Computed values

cubic Cu₂MoTe₄ in I4̄3m by HSE06 => theoretical band-gap energy 0.8 eV
Ra5Ag10HfGe4S20 in I222 by r2SCAN => theoretical band-gap energy 1.1 eV
rhombohedral Cd₁₂GdHg₃PS₁₅ in R3m by HSE06 => theoretical band-gap energy 1.7 eV
triclinic AgMoO₈TeV in P1̄ by HSE06 => theoretical band-gap energy 3.5 eV
Ba23PbMo8O48 in P-1 by r2SCANh => theoretical band-gap energy 2.6 eV
trigonal Mg₅P₄Sr in P3̄m1 by HSE06 => theoretical band-gap energy 1.9 eV
rhombohedral Be₆H₁₂Hg in R3̄ by HSE06 => theoretical band-gap energy 4.5 eV
stannite copper cadmium tin sulfide in I4̄2m by r2SCAN+rVV10 => theoretical band-gap energy 0.3 eV; vs lab value: band gap 1.29 eV (stannite, direct)
triclinic Ba₇Ca₈NiO₃₂ in P1 by PBE0 => theoretical band-gap energy 4.0 eV
orthorhombic N₁₄Re₇Zr₂ in Ama2 by r2SCAN => theoretical band-gap energy 0.0 eV
triclinic F₄₈In₇PbSc₇Zr in P1 by r2SCAN0 => theoretical band-gap energy 6.6 eV
trigonal Ga₂Mg₂S₂Se₃ in P3̄m1, start: r²SCAN by GW (G0W0 from r2SCAN) => theoretical band-gap energy 2.4 eV
rhombohedral In₁₀MgS₆Se₁₀ in R3m by HSE06 => theoretical band-gap energy 1.0 eV
monoclinic Ga₆Sb₅Se₆ in P2 by HSE06 => theoretical band-gap energy 1.4 eV
rhombohedral O₁₂Sc₆W in R3̄ by HSE06 => theoretical band-gap energy 4.7 eV
SrCu2SiSe4 in I-42m by HSE06 with spin-orbit coupling => theoretical band-gap energy 1.7 eV
monoclinic ordered Mg₈.₅Zn₂.₅GaSe₁₂ in Pm by HSEsol => theoretical band-gap energy 0.8 eV
Li2GaRhTi2O8 in P212121 by r2SCAN => theoretical band-gap energy 2.3 eV
Pb8Cr7OsO32 in P1 by r2SCAN => theoretical band-gap energy 0.3 eV
AlHf₂N MAX phase by r2SCAN => theoretical band-gap energy 0.0 eV
Zr2O3Te in P21/c by HSE06 => theoretical band-gap energy 1.4 eV
triclinic Co₄Cr₂O₁₆Sc₃V₃ in P1 by HSE06 => theoretical band-gap energy 2.8 eV
orthorhombic Ca₂OSe in Pmmm by HSEsol => theoretical band-gap energy 2.5 eV
chalcopyrite InAlAs2 in I-42d by HSE06 => theoretical band-gap energy 1.6 eV